DFT results

Q: What does r2SCAN give for Pb4SnSe3TeS (space group Pm) (remark: doubtful: it includes the strain energy of another functional's geometry)?
A: The energy of mixing from Pb4SnSe3Te2 and Pb4SnSe3S2 in the R3m structure is 17.93 meV/atom.